Computed values

| Formula | Space group | Case | Method | Remark | Result |
|---|---|---|---|---|---|
| GaRuFe | Pm, monoclinic | - | hybrid DFT (HSE06) | doubtful: it includes the strain energy of another functional's geometry | mixing energy relative to Fe$_2$Ga and Ru$_2$Ga in the Cmcm structure -150.3 meV atom⁻¹ |
| Ga$_3$In$_{12}$Si$_2$N$_{13}$ | P1, triclinic | closely spaced dopants | hybrid DFT (HSE06) | - | theoretical maximum bandgap in the neighbourhood of the Fermi energy 0.459 eV; theoretical HOMO-LUMO energy gap ΔE$_{HL}$ 0.459 eV |
| Sn$_2$Ru | I4/mcm, tetragonal | Au replacing Sn, 1/16 substitution | optB88-vdW | - | N(E) within ~0.4 eV of E$_F$ 0.653 states/eV per atom |
| Ga$_6$PAs$_5$ | Pm, monoclinic | Sn replacing As (site 3 of 5), 1/10 substitution | DFT (r2SCAN) | doubtful: the moment doesn't fit the electron count, so bands are partly filled on this k-mesh | net spin magnetization integrated over the cell 0.553 μB; highest spin moment of any atom 0.128 μB |
| Mo$_3$NbS$_2$Se$_6$ | Cm, monoclinic | neutral Se-on-Mo antisite (site 1 of 3), supercell of 24 atoms | r2SCAN+D3(BJ) | - | average nearest-neighbor outward relaxation at the defect site 0.101 Å; largest atomic shift in the host crystal 0.159 Å |
| AuScY$_2$ | Imm2, orthorhombic | (010)-oriented surface, film thickness 7.6 Å | DFT (LDA) | - | N(E) within ~0.2 eV of E$_F$ 1.806 states/eV per atom |
| LaMg$_8$Ca$_3$ | R3m, rhombohedral | Mn replacing Mg (site 1 of 4), 1/32 substitution | DFT-PBEsol | - | unit-cell edge length a 6.141 Å; unit-cell edge length c 30.09 Å; doped-site bond distance d$_{avg}$, averaged over the 6 nearest neighbours 2.984 Å; per-atom volume change ΔV/V$_0$ -0.930 % |
| Nb6FeSn | Pm-3 | - | PBEsol+DMFT | - | maximum PM-phase persistent d-shell moment 0.774 μB; largest instantaneous d-electron local moment 2.065 μB |